DFT results

At the r2SCAN meta-GGA level, an O vacancy with one extra F atom near the interface between (001)-oriented bixbyite In₂O₃ and an amorphous Al₂O₃ overlayer (depth in a-Al₂O₃ = 0.0 Å, relative to interface 2) (remark: one site in one model; shallow levels aren't counted) shows an equilibrium charge state at any Fermi energy within the band gap of bixbyite-phase In₂O₃ of 1 e.